{"compound": "TiAu6Sn", "space_group": "C2/m", "system": "+0.75% biaxial strain in the (001) plane", "method": "r2SCAN", "average DOS within approximately ±0.2 eV of the Fermi level [states/eV per atom]": 0.471, "energy relative to the unstrained structure [meV/atom]": 0.464, "average in-plane stress (tensile positive) [GPa]": 0.642}
{"compound": "F6InVZn", "space_group": "P312", "system": "NM calculation", "method": "HSE06", "calculated bandgap [eV]": 1.97}
{"compound": "TaCr2AlC2", "space_group": "P63/mmc", "method": "PET-OMat-S (machine-learned potential)", "K_0 [GPa]": 161}
{"compound": "CaAuBi", "space_group": "P63mc", "method": "r2SCAN", "average DOS within approximately ±0.2 eV of the Fermi level [states/eV per atom]": 0.096}
{"compound": "KTiCl3", "space_group": "P63/mmc", "method": "PBEsol", "average DOS within approximately ±0.2 eV of the Fermi level [states/eV per atom]": 0.395, "spin polarization near the Fermi level [%]": 82.51, "largest local magnetic moment (spin contribution) [μ_B]": 0.757}
{"compound": "C2Y3", "space_group": "R-3m", "system": "at p = 1 GPa", "method": "r2SCAN", "volume per atom [A^3/atom]": 21.1}
{"compound": "Cr2GaN", "space_group": "R3m", "system": "spins ferromagnetic", "method": "vdW-DF-C09", "calculated bandgap [eV]": 0.00}
{"compound": "InNi5", "space_group": "Cmmm", "system": "NM calculation", "method": "r2SCAN-L", "remark": "doubtful: it includes the strain energy of another functional's geometry", "E − E(FM start) [meV per Ni atom]": 14.21}